First-principles data

When the (001) surface of BiNbReO6 (P21/c) is calculated with r²SCAN, the E_surf is 1.0 J/m^2.
When the (421) facet of Ga3 Mn1 Ti4 (P4/mmm) is calculated with r²SCAN, the WF is 3.9 eV.
We ran r²SCAN+rVV10 on Ag2PtMoTe6 (P-31m) and found that its computed band gap Eg is 0.0 eV.
We ran r²SCAN+DMFT at 600 K on TiVN2 (I41/amd) (double counting: following, bands: r2scan, kelvin: 600) and found that its relative DMFT spectral weight of the magnetic ions at the poorer gap edge (taken as 0 for no gap or a gap set by a wide band) is 0.00 %.
When Ga1 In1 Se2 (Pm) (reaction: release_Se) is calculated with the RPA on a reaction (on r²SCAN's orbitals), the reaction energy ΔEr for liberating Se(s) at the RPA level is 1.18 eV per Se atom.
We ran r²SCAN+U on Co12 Cu5 Mg1 O24 (I-4m2) and found that its formation energy from the elements is -1.2 eV atom⁻¹.
When NiAu2ZrO4 (Pm) is calculated with r²SCAN+U, the average volume per atom is 13 Å^3/atom.
We ran r²SCAN on the (101) facet of Co5 Ga8 (P4/mmm) and found that its E_surf is 1.4 J/m^2.
When Mo2 O6 Sr1 (P4/m) is calculated with r²SCAN, the computed band gap Eg is 0.0 eV.
When RbNaCoMnSe3 (P212121) is calculated with r²SCAN, the formation energy from the elements is -1.0 eV atom⁻¹.
We ran r²SCAN on Ba2SrAl2N4 (Pnna) and found that its D_calc is 5.12 g cm⁻³, its energy relative to the most stable decomposition products is 13 meV/atom and its cohesive energy is 4.72 eV atom⁻¹.
When Mo5 Si2 (I4₁/amd) is calculated with r²SCAN, the net spin moment is 0.0 μB/atom.
We ran r²SCANh on Cs6 Mg1 Sn6 Tl6 (R-3) and found that its computed Eg (direct) is 1.50 eV, its bandgap calculated with spin–orbit coupling (SOC) is 1.32 eV, its D_calc is 5.79 g cm⁻³ and its energy relative to the most stable decomposition products is 16 meV/atom.
When Ni2HfO4 (P-4m2) is calculated with r²SCAN+U, the average volume per atom is 11 Å^3/atom.
We ran r²SCAN+rVV10 on Re1 S1 Se1 (P-1) and found that its net spin moment is 0.0 μB/atom.
When LiBe4In4Al5Si6N20 (Pc) is calculated with HSE, the formation energy from the elements is -1.0 eV atom⁻¹.